Compound, Space group, System, Functional, Remark, Result
cinnabar-type HgSe, P3221, "Se vacancy, in the growth that favours it most", r2SCAN+rVV10 with HSE06 band edges, further charges may be stable, midgap formation energy 0.81 eV
CaO₁₂S₃Zr, R3c, "substitutional N impurity at the O site, crystallographic site 18b, atomic coordinates (0.19, 0.45, 0.32)", r2SCAN with HSE06 band edges, -, "PL FWHM (300 K, electron capture, initial charge 0) 0.88 eV"
SrGa2O4, P21/c, "Li on Sr's site, site 4e at 0.22 0.61 0.23", r2SCAN with HSE06 band edges, further charges may be stable, (0/-1) thermodynamic transition level above the valence band edge 1.59 eV; (0/-1) thermodynamic transition level below the conduction band edge 2.94 eV
RbBiCr₄O₁₄ (rubidium bismuth chromium oxide), P2₁/c, Rb monovacancy, r2SCAN with HSE06 band edges, further charges may be stable, (+1/-1) thermodynamic transition level above the valence band edge 0.86 eV; (+1/-1) thermodynamic transition level below the conduction band edge 2.57 eV
baddeleyite-type hafnium(IV) oxide, -, complex formed by a substitutional Ba impurity at the Hf site and a substitutional N impurity at the O site, HSE06 hybrid DFT, -, (+2/-1) thermodynamic transition level above the valence band edge 1.99 eV; (+2/-1) thermodynamic transition level below the conduction band edge 3.70 eV; (-1/-3) thermodynamic transition level above the valence band edge 3.14 eV; (-1/-3) thermodynamic transition level below the conduction band edge 2.54 eV
diindium trioxide, Ia3̄, "interstitial Ru (Ruᵢ) diffusion, bixbyite, 4+ charge state, unpaired electrons: 2", HSE06 hybrid DFT, "The lowest form's or the saddle's largest moves, in the smaller cell and then in HSE06, add up to over 0.8 Å, so HSE06's value is less sure", migration barrier in all three dimensions 1.58 eV
ordered W₀.₇₅Mo₀.₂₅ (1 1 0), P4/mmm, "terminated by a half-occupied layer of WMo, with 2 W beneath", r2SCAN meta-GGA, -, half the trace of the surface stress tensor (tensile positive) 5.5 N/m
LiDyP4O12, C2/c, "(20-1) surface, ending in O over O and P", r2SCAN meta-GGA, 4f levels left out, position of filled surface states above the valence band edge 1.52 eV; energy of the lowest unoccupied surface state below the CBM 0.11 eV; half the trace of the surface stress tensor (tensile positive) 0.5 N/m
YAuSn intermetallic, P6₃mc, "(101̄2)-oriented surface, terminated by a half-occupied layer of Au, with Sn beneath", r2SCAN meta-GGA, -, γ_avg 1.11 J/m^2; average tensile surface stress (τ11 + τ22)/2 0.9 N/m
MgCd3Te4, P-43m, interstitial Te, r2SCAN+rVV10 with HSE06 band edges, -, (+2/+1) thermodynamic transition level above the valence band edge 0.27 eV; (+2/+1) thermodynamic transition level below the conduction band edge 1.72 eV; (+1/0) thermodynamic transition level above the valence band edge 0.33 eV; (+1/0) thermodynamic transition level below the conduction band edge 1.67 eV
CuZrF6, P-1, "(100) surface, ending in half a plane of Cu over F", r2SCAN meta-GGA, -, surface formation energy 0.4 J/m^2
Ga3AlN4, Cm, "Ni on Ga's site, site 2a at 0 0 0", r2SCAN with HSE06 band edges, further charges may be stable, PL band width W(300 K) for hole capture by the -1 state 0.45 eV